Calculated properties

potassium tetrathiophosphate (Pnma) was studied in r2SCAN+rVV10 shifted to the HSE06 gap, where its refractive index at long wavelengths equals 1.94, its electronic permittivity equals 3.75, its refractive index at 589 nm equals 2.00, its birefringence at long wavelengths equals 0.013, its birefringence at 589 nm equals 0.017 and its Abbe number equals 23.
CoCrO8P2 (P2_1/m) was studied in r2SCAN+U, where its volume equals 11 Å³/atom.
Within DFT (r2SCAN), CaPPd2 (Pnma) is found to have a nearest neighbours (Pd–P) of 2.43 Å and a nearest neighbours (Ca–P) of 2.91 Å.
Within DFT (r2SCAN), S8ScSr3Y3 (R-3m) is found to have a mean Bader basin volume (Sr) of 18.7 Å³, a mean Bader basin volume (Y) of 15.1 Å³, a mean Bader basin volume (Sc) of 10.7 Å³ and a mean Bader basin volume (S) of 32.1 Å³.
Within r2SCAN+rVV10, BaBr6DyRb (P-31c) is found to have a quadrupole coupling size (Ba) of 28.8 MHz, a highest NQR line (Ba) of 14.4 MHz, a field gradient Vzz (Br) of 7.49 ×10²¹ V/m², a field gradient's asymmetry (Br) of 0.82, a quadrupole coupling size (Br) of 55.9 MHz and a highest NQR line (Br) of 30.9 MHz.
Within DFT (r2SCAN), lutetium hafnate (C2/m) is found to have a hydrostatic bulk modulus of 107 GPa.
C17H13N3O (P-1) was studied in r2SCAN+rVV10, where its electron mass (at 2° from a) equals 3.7 m_e and its electron mass (at 6° from c) equals 14 m_e.
Mn12P7Sc2 (P-6) was studied in DFT (r2SCAN), where its mean Bader charge (Sc) equals 1.60 e, its mean Bader charge (Mn) equals 0.53 e and its mean Bader charge (P) equals -1.37 e.